gas-phase dissociation WCl5(NEtMe) → WCl4(NEtMe) + Cl / PBE0-D3(BJ)//ωB97X-D3(BJ) (remark: not checked against measurements) / bond dissociation energy D_0: 2.26 eV
4H-silicon carbide, Nb_C, 4H polytype, quasi-cubic (k) C site, charge +2, 1 unpaired electron, Nb relaxed off the site, no free-carrier scattering, 1e20 defects/cm³ / HSE06 (partly with r²SCAN force constants) + T-matrix and Boltzmann transport (remark: the same calculation in r2SCAN missed its lab check on dopants that give free carriers; leaves out scattering by the defect's spin or reorientation; from a small supercell, whose images affect the defect strongly) / mean phonon-defect scattering rate τ⁻¹ at 2 THz from the mass perturbation VM alone: 0.72 ns⁻¹ / mean phonon-defect scattering rate τ⁻¹ at 3 THz from the mass perturbation VM alone: 5.1 ns⁻¹ / mean phonon-defect scattering rate τ⁻¹ at 4 THz from the mass perturbation VM alone: 28 ns⁻¹ / mean phonon-defect scattering rate τ⁻¹ at 6 THz from the mass perturbation VM alone: 350 ns⁻¹ / mean phonon-defect scattering rate τ⁻¹ at 8 THz from the mass perturbation VM alone: 95 ns⁻¹ / mean phonon-defect scattering rate τ⁻¹ at 12 THz from the mass perturbation VM alone: 70 ns⁻¹
NH2NH adsorbed on the Mo(110) surface precovered with 7.1 × 10^14 F atoms/cm², 1.12 nm² cell / rev-vdW-DF2 (remark: the layer rearranges into a higher form than its reference, and a lower one may exist) / shortest N-Mo distance (adsorbate N, surface Mo): 2.16 Å / N-H bond length of the adsorbed species: 1.03 Å / N–N bond length in the adsorbate: 1.45 Å
HfO2 in the tetragonal P42/nmc structure with Nb replacing 12.5% of the cations and N replacing 6.25% of the anions, stress-free, one quasi-random Hf28Nb4O60N4 cell / r²SCAN+rVV10 / average volume per cation: 33.11 Å³
β-Ga2O3 [C2/m], F on O's site next to a vacancy of Ga, charge -1, spin 1/2, on the Ga site with 4 O at a mean 1.84 Å and the O site with 3 Ga at a mean 1.91 Å, about Cs symmetry, nucleus: Ga with 4 O at 1.83 to 1.87 Å, 3.23 Å from the atom with the most spin, mean of 2 alike / r²SCAN on HSE06 geometries / e²qQ/h for ⁶⁹Ga: 15.3 MHz / Voronoi spin population of the atom: -0.001 electrons
gaseous Ga(NCO)2, name: bis(isocyanato)gallium / ωB97M-V//ωB97X-D3(BJ) (remark: not checked against measurements) / IP_vert: 9.13 eV / adiabatic ionization energy: 7.99 eV / E(neutral) − E(anion) with both at the neutral equilibrium geometry: 2.48 eV / electron affinity E(optimized neutral) − E(optimized anion): 3.23 eV / anion vertical electron detachment energy (VEDE): 3.90 eV
a-Si3N4 with an areal density of 4.3 per nm² for NH2 and 4.3 per nm² for NH, inhibitor layer of butylamine (bound by BuNH2 → C4H11N*), 1.16 nm² cell / optB88-vdW//r²SCAN+rVV10 (remark: r2SCAN+rVV10 missed its lab check on layers' densities and losses; another form might fill its gaps; one patch of a glass that a learned potential made; sensitive to the site; the slab has a lower form) / saturation coverage, until sites run out or further molecules gain over 0.5 eV less than the first: 1.7 molecules per nm²
ZnO (zinc oxide), Ni_Zn, charge +1, spin 3/2, about C3v symmetry, nucleus: Ni with 4 O at 1.86 to 1.87 Å, part of the defect and with the most spin / r²SCAN on HSE06 geometries / Voronoi spin population of the atom: 1.977 electrons
TiN (100), bare, inhibitor layer of hexanethiol (bound by HexSH → C6H13S* + ½ H2), 1.78 nm² cell / rev-vdW-DF2//r²SCAN+rVV10 (remark: r2SCAN+rVV10 missed its lab check on layers' densities and losses) / reaction energy per added molecule from 3.9 to 4.5 per nm²: -1.04 eV / reaction energy per added molecule from 4.5 to 5 per nm²: -1.73 eV / reaction energy per added molecule from 5 to 5.6 per nm²: -1.43 eV
Ag ad-cluster of 3 atoms on Ti(0001), lowest form found, unreacted with the surface / r²SCAN+rVV10 (remark: this method missed its lab check; the slab's magnetism may be an artefact) / island binding energy per atom with respect to well-separated adatoms (> 0 if bound): 0.17 eV / energy cost of splitting off one atom as an isolated adatom: 0.23 eV / per-atom energy with the bulk metal as zero: -0.01 eV / binding energy per atom relative to free atoms (positive = bound): 3.18 eV
the reaction 3 Ir(acac)3(g) + 7/2 H2(g) + 5 SiH4(g) → Ir3Si5(s) + 9 CH3CHCH2(g) + 9 CH2CO(g) + 9 H2O(g), acac: acetylacetonate / rev-vdW-DF2 (remark: this method missed its lab check, putting depositions too far uphill) / E_elec(products) − E_elec(reactants): 2.59 eV / free energy change of the reaction at 200 °C, 1 bar of each gas: -10.64 eV / free energy change of the reaction at 300 °C, 1 bar of each gas: -13.47 eV / free energy change of the reaction at 400 °C, 1 bar of each gas: -16.25 eV
Zr5Sn3S [P63/mcm], r2SCAN structure / r²SCAN with spin–orbit coupling / ballistic conductance per unit area across the (0001) plane: 0.301 ×10¹⁵ S/m² / ballistic conductance per unit area across the (10-10) plane: 0.175 ×10¹⁵ S/m² / ballistic conductance per unit area across the (11-20) plane: 0.181 ×10¹⁵ S/m² / ballistic conductance per unit area across the (10-11) plane: 0.270 ×10¹⁵ S/m²
shorted KNbO3-based FeCAP (P4mm phase, (001) orientation) with Al(001) electrodes, 17 cation planes thick, ending in NbO2, fcc Al strained to fit the film, abrupt single-domain model, at the interface that the polarization points away from / r²SCAN+rVV10 (remark: not checked against measurements) / distance between the film's outermost cation plane and the first electrode plane: 2.25 Å / first-layer buckling of the electrode: 0.00 Å / Q_Bader/A of the electrode's nearer half: 5.34 e/nm² / mean Bader charge q_Bader of the film's outermost O: -1.42 e / maximum protrusion of film oxygen beyond the film's outermost cations: 0.28 Å
gaseous Cu(MeCp)2 / ωB97M-V//PBE0-D3(BJ) / spin multiplicity of the lowest-energy spin state: 2
CaPt5 [P6/mmm] / RPBE + Boltzmann transport (remark: the same calculation in r2SCAN missed its lab check) / ρa(373 K), phonon-limited: 28.4 μΩ·cm / electron-phonon resistivity at 373 K along [001]: 19.0 μΩ·cm / phonon-limited electrical resistivity at 373 K, averaged over directions: 24.4 μΩ·cm
elementary step Al(C2H5)3* + IrF6* → Al(C2H5)3F* + IrF5* on Al/Ir-terminated IrAl(110) / r²SCAN+rVV10//rev-vdW-DF2 (remark: the same calculation in rev-vdW-DF2 missed its lab check; a bond is so stretched that an adsorbate may be little more than its pieces; the surface itself rearranges; the barrier may be far too high, as the path may not begin at the reactant's lowest pose; only an estimate, as no saddle converged) / ΔE‡ from the separately adsorbed reactants: 0.66 eV
Bi-doped SiGe (F-43m, 7.3×10²⁰ cm⁻³, 3.12% of Si sites substituted), ordered alloy, periodic array of neutral dopants, at the undoped r2SCAN lattice, no spin-orbit coupling / r²SCAN (remark: not checked against measurements) / Fermi level position above the conduction band edge of the undoped host in the rigid-band approximation (RBA) at the same electron count: 0.234 eV / N(EF) of the undoped host with rigid bands filled to the same electron concentration: 4.9e+21 per eV per cm³
e + RuHF → F + RuH+ + 2e (dissociative ionization, gas phase) / CCSD(T)//ωB97X-D3(BJ) (remark: not checked against measurements; a ground state's spin is unsure) / 0 K thermochemical limit for the reaction: 12.65 eV
MeOH adsorbed on Si0.5Ge0.5(100)-(2×1), with one H on each dimer atom, coverage 0.82 per nm², intact / r²SCAN+rVV10 (remark: one random arrangement of the alloy) / slab deformation energy: 0.01 eV / deformation energy of the adsorbate: 0.00 eV / adsorbate-surface interaction energy relative to the deformed fragments: -0.32 eV / dispersion component of the adsorption energy from the nonlocal correlation functional: -0.16 eV / ΔZPE of adsorption: 0.02 eV / highest harmonic vibrational frequency of the adsorbate: 3737 cm-1
the reaction Mo(PF3)6(g) + Si2H6(g) → MoSi2(s) + 6 PF3(g) + 3 H2(g) / ωB97M(2) with measured sublimation enthalpies and rev-vdW-DF2's formation energy of the solid (remark: the same calculation in ωB97M-V missed its lab check) / change in enthalpy on reaction, ΔH, at 298 K: 1.02 eV
Ga/Ta co-substituted Pca2₁ ZrO2 (Ga on 12.5% of cation sites, Ta on 12.5% of cation sites), stress-free, one quasi-random Zr24Ga4Ta4O64 cell, single domain, axis 1 the long one and 3 along the polarization as counted from fluorite / r²SCAN+rVV10 (remark: not checked against measurements; linear only in small strains) / piezoelectric modulus d31: -37.9 pm/V / piezoelectric modulus d32: -15.7 pm/V / piezoelectric modulus d15: -10.6 pm/V / piezoelectric modulus d24: 6.5 pm/V
non-crystalline Ga-Zn oxide of metal composition Ga:Zn = 1:2, O atom (bonded to 4 Zn; 3.12 Å from the defect) at interstitial H (charge -1; as a hydroxyl; nearest metals Ga at 2.3 Å, Ga at 2.5 Å, Ga at 2.6 Å, Zn at 3.1 Å and Zn at 3.1 Å) / HSE06 on r²SCAN geometries (remark: such values missed their lab check; a learned potential made the glass; metals trap two of the electrons, and in HSE06 such forms are almost never as stable as charge +1) / ¹⁷O quadrupolar coupling constant C_Q: 4.99 MHz
gaseous SnCl4(NCMe)⁺, doublet, cation of: (acetonitrile)tetrachlorotin / ωB97X-D3(BJ) / length of the shortest bond between central Sn and ligand Cl: 2.247 Å / longest centre–ligand distance r_max(Sn–Cl): 2.515 Å / R_Sn–N: 2.200 Å / smallest chlorine–tin–chlorine angle: 66 ° / widest Cl–Sn–Cl angle: 122 ° / smallest Cl–Sn–N bond angle: 90 °
isolated system of one neutral bromine atom and one neutral technetium atom, lowest electronic state found, spin-unrestricted / scalar-relativistic r²SCAN / expectation value of the total spin-squared operator S² at r = 0.7 Å: 2.01 / expectation value of the total spin-squared operator S² at r = 0.8 Å: 2.01 / expectation value of the total spin-squared operator S² at r = 0.9 Å: 2.00 / expectation value of the total spin-squared operator S² at r = 1 Å: 2.07 / expectation value of the total spin-squared operator S² at r = 1.1 Å: 2.01 / expectation value of the total spin-squared operator S² at r = 1.2 Å: 0.00